Computed values

RbHgSnTe3 in Cmcm, no. 63 / r2SCAN+rVV10 / field gradient's asymmetry (Rb) 0.03 / field gradient Vzz (Hg) -12.4 ×10²¹ V/m² / field gradient's asymmetry (Hg) 0.65
LiAuCl4 in C2/c, no. 15 / DFT (r2SCAN) / field gradient's asymmetry (Li) 0.24 / field gradient Vzz (Au) 1.55 ×10²¹ V/m² / field gradient's asymmetry (Au) 0.46
FeRhPt2 in Cmmm, no. 65 / DFT (r2SCAN) / field gradient's asymmetry (Fe) 0.05 / field gradient's asymmetry (Rh) 0.82 / field gradient Vzz (Pt) 3.33 ×10²¹ V/m² / field gradient's asymmetry (Pt) 0.82
Nd2Sb in I4/mmm / r2SCAN+rVV10 / field gradient's asymmetry (Sb) 0.00
TlOsOCl4 in C2/m, no. 12 / r2SCAN+rVV10 / field gradient's asymmetry (Tl) 0.43 / field gradient Vzz (Os) -36.7 ×10²¹ V/m² / field gradient's asymmetry (Os) 0.13 / quadrupole coupling size (Os) 764 MHz / highest NQR line (Os) 383 MHz
double perovskite LiLa2OsO6 / DFT (r2SCAN) / field gradient's asymmetry (Li) 0.46
CoNi2Pt6 in Fmmm, no. 69 / DFT (r2SCAN) / field gradient's asymmetry (Co) 0.11
HfIrGe in P-62m, no. 189 / DFT (r2SCAN) / field gradient's asymmetry (Hf) 0.62 / field gradient's asymmetry (Ge) 0.12
YPtSn in Pnma / DFT (r2SCAN) / field gradient's asymmetry (Y) 0.05 / field gradient Vzz (Pt) 10.7 ×10²¹ V/m² / field gradient's asymmetry (Pt) 0.39
TlAuCl3 in C2/m / r2SCAN+rVV10 / field gradient's asymmetry (Tl) 0.65
Sc2Ir5GaSi2 in P4/mbm, no. 127 / DFT (r2SCAN) / field gradient's asymmetry (Si) 0.26
LaTiPt2Cu in I-4m2, no. 119 / DFT (r2SCAN) / field gradient's asymmetry (Pt) 0.96
Au2SnBi in Pm, no. 6 / DFT (r2SCAN) / field gradient's asymmetry (Bi) 0.50
TaFeCoPt in Pmmm, no. 47 / DFT (r2SCAN) / field gradient's asymmetry (Co) 0.56 / field gradient Vzz (Pt) -1.82 ×10²¹ V/m² / field gradient's asymmetry (Pt) 0.05
Ce3NiPt2Pb2Sn in Amm2, no. 38 / DFT (r2SCAN) / field gradient's asymmetry (Sn) 0.75
Cu2Au2Si in Fmm2, no. 42 / DFT (r2SCAN) / field gradient's asymmetry (Cu) 0.24 / field gradient Vzz (Au) 12.6 ×10²¹ V/m² / field gradient's asymmetry (Au) 0.38
VNiPt in Pmmn, no. 59 / DFT (r2SCAN) / field gradient's asymmetry (V) 0.10
Sn3Se2S in Immm / r2SCAN+rVV10 / field gradient's asymmetry (Se) 0.13 / field gradient's asymmetry (S) 0.13
VWRuPt in Pmmm, no. 47 / DFT (r2SCAN) / field gradient's asymmetry (W) 0.52
KHgSbTe3 in Cmc21 / r2SCAN+rVV10 / field gradient's asymmetry (K) 0.24 / field gradient Vzz (Hg) -11.9 ×10²¹ V/m² / field gradient's asymmetry (Hg) 0.84
Rh3Pt3B2 in Cmcm, no. 63 / DFT (r2SCAN) / field gradient's asymmetry (B) 0.07
Ni2PtAl in P4/mmm / DFT (r2SCAN) / field gradient's asymmetry (Ni) 0.07 / field gradient Vzz (Pt) -17.7 ×10²¹ V/m² / field gradient's asymmetry (Pt) 0.00
LaOs2B2 in Fddd, no. 70 / DFT (r2SCAN) / field gradient's asymmetry (La) 0.28 / field gradient Vzz (Os) 38.0 ×10²¹ V/m² / field gradient's asymmetry (Os) 0.44
MnAu2(CN)8·8H2O in P-1 / r2SCAN+rVV10 / field gradient's asymmetry (Mn) 0.25
Cr2CoIr8 in C2/m, no. 12 / DFT (r2SCAN) / field gradient's asymmetry (Co) 0.37
Mg3PtIn3 in P63/mmc, no. 194 / DFT (r2SCAN) / field gradient's asymmetry (In) 0.05
Ba7PdAu4 in Cm, no. 8 / DFT (r2SCAN) / field gradient's asymmetry (Pd) 0.20
AcCrOsO6 in P312, no. 149 / r2SCAN+U / field gradient's asymmetry (Cr) 0.20
WFeRuIr in Pmmm / DFT (r2SCAN) / field gradient's asymmetry (W) 0.90
Ti2PdPt in Cmmm / DFT (r2SCAN) / field gradient's asymmetry (Pd) 0.21
MnAlIrO6 in P-31c, no. 163 / r2SCAN+U / field gradient's asymmetry (Ir) 0.00 / quadrupole coupling size (Ir) 292 MHz / highest NQR line (Ir) 146 MHz
Y2Ni2Pt5Ga in P4/mbm, no. 127 / DFT (r2SCAN) / field gradient's asymmetry (Ni) 0.21